Computed values

compound	symmetry	method	result	experiment
La2SiP	Cmcm, no. 63	HSE	density 5.17 g/cm³; energy above competing phases 4 meV/atom	-
LaRhGe2	Cmcm, no. 63	r²SCAN	density 7.76 g/cm³; energy above competing phases -13 meV/atom; cohesive energy 5.21 eV/atom; states at Fermi level 0.44 per eV per atom	-
CuAs	P63/mmc, no. 194	r²SCAN	density 7.28 g/cm³; energy above competing phases 62 meV/atom; cohesive energy 3.33 eV/atom; states at Fermi level 0.42 per eV per atom	-
RaTa8O14	Pbam, no. 55	r²SCAN	density 10.91 g/cm³; energy above competing phases -1 meV/atom; cohesive energy 7.38 eV/atom	-
CdGa4Sb4Se	R3m, no. 160	r2SCAN+rVV10	density 5.59 g/cm³; energy above competing phases 7 meV/atom; cohesive energy 3.04 eV/atom	-
Sr7Pb3N2	Cmmm, no. 65	r²SCAN	density 5.90 g/cm³; energy above competing phases -32 meV/atom; cohesive energy 3.34 eV/atom; states at Fermi level 0.13 per eV per atom	-
CsTbCdSe3	Cmcm	r²SCAN	density 5.51 g/cm³; energy above competing phases -8 meV/atom	density 5.682 g/cm³ (orthorhombic, 153 K, X-ray density)
ScFe3Si2	P6/mmm, no. 191	r²SCAN	density 5.54 g/cm³; energy above competing phases 6 meV/atom; cohesive energy 5.03 eV/atom; states at Fermi level 0.17 per eV per atom	-
Sr2ScNbO6	P21/c	r²SCAN	density 5.19 g/cm³; energy above competing phases -64 meV/atom; cohesive energy 6.53 eV/atom	-
Co2NiGe2	Pmma, no. 51	r²SCAN	density 8.71 g/cm³; energy above competing phases 29 meV/atom; cohesive energy 4.49 eV/atom; states at Fermi level 0.46 per eV per atom	-
CaAl2P2	P63/mmc, no. 194	r2SCAN+rVV10	density 2.45 g/cm³; energy above competing phases 25 meV/atom; cohesive energy 4.26 eV/atom	-
Y2Cu2Si3	Cmcm	r²SCAN	density 5.26 g/cm³; energy above competing phases 47 meV/atom; cohesive energy 4.98 eV/atom; states at Fermi level 0.33 per eV per atom	-
Sc2FeAl4Si2	I4/mmm	r²SCAN	density 3.45 g/cm³; energy above competing phases 30 meV/atom; cohesive energy 4.53 eV/atom; states at Fermi level 0.39 per eV per atom	-
Ho2CoC	Immm, no. 71	r²SCAN	density 8.34 g/cm³; states at Fermi level 0.61 per eV per atom	-
YAlN2	Pmc21, no. 26	r²SCAN	density 4.32 g/cm³; energy above competing phases 234 meV/atom; cohesive energy 5.88 eV/atom	-
antiperovskite Sc3InC	-	r²SCAN	density 4.64 g/cm³; energy above competing phases -177 meV/atom; cohesive energy 5.23 eV/atom; states at Fermi level 0.07 per eV per atom	-
Li4Mn3O8	C2/m, no. 12	r2SCAN+U	density 4.01 g/cm³; energy above competing phases 56 meV/atom	-
Mg2Cu3Ge	P63/mmc, no. 194	r²SCAN	density 5.96 g/cm³; energy above competing phases -36 meV/atom; cohesive energy 3.38 eV/atom; states at Fermi level 0.21 per eV per atom	-
Fe4Ti2O9	P1, no. 1	r2SCAN+U	density 4.90 g/cm³; energy above competing phases 7 meV/atom	-
Hg4BeS5	I-4, no. 82	r2SCAN+rVV10	density 7.11 g/cm³; energy above competing phases 50 meV/atom; cohesive energy 2.61 eV/atom	-
Ba2Ga3Sn	Pmm2, no. 25	r²SCAN	density 5.49 g/cm³; energy above competing phases 8 meV/atom; cohesive energy 3.28 eV/atom; states at Fermi level 0.41 per eV per atom	-
Mg30MnCrO32	P4/mmm	r2SCAN+U	density 3.72 g/cm³; energy above competing phases 24 meV/atom	-
KScSi2O6	C2/c, no. 15	r²SCAN	density 3.25 g/cm³; energy above competing phases -14 meV/atom; cohesive energy 6.27 eV/atom	-
OsIr3	Pm-3m, no. 221	r²SCAN	density 22.52 g/cm³; energy above competing phases 45 meV/atom; cohesive energy 7.30 eV/atom; states at Fermi level 0.80 per eV per atom	-
BaSrZnP2	Cmc21, no. 36	r2SCAN+rVV10	density 4.41 g/cm³; energy above competing phases -5 meV/atom; cohesive energy 3.71 eV/atom	-
TaSbO5	Cc, no. 9	r2SCAN+rVV10	density 7.82 g/cm³; energy above competing phases -18 meV/atom; cohesive energy 5.96 eV/atom	-
Sr2Rh12Bi7	P-6, no. 174	r²SCAN	density 11.41 g/cm³; energy above competing phases 86 meV/atom; cohesive energy 4.24 eV/atom; states at Fermi level 0.70 per eV per atom	-
Dy2MnPdO6	P21/c, no. 14	r2SCAN+U	density 8.45 g/cm³; energy above competing phases 75 meV/atom	-
Tl3NbSe4	I-43m, no. 217	r2SCAN+rVV10	density 6.99 g/cm³; energy above competing phases -43 meV/atom; cohesive energy 3.76 eV/atom	-
Dy3Cu3Sb4	I-43d, no. 220	HSE	density 8.90 g/cm³; energy above competing phases -28 meV/atom	-
In5SnSb3Te	P1, no. 1	r²SCAN	density 5.51 g/cm³; energy above competing phases 5 meV/atom; cohesive energy 2.76 eV/atom	-
LaCoGeN	P4/nmm, no. 129	r²SCAN	density 7.45 g/cm³; energy above competing phases -45 meV/atom; cohesive energy 5.19 eV/atom; states at Fermi level 0.42 per eV per atom	-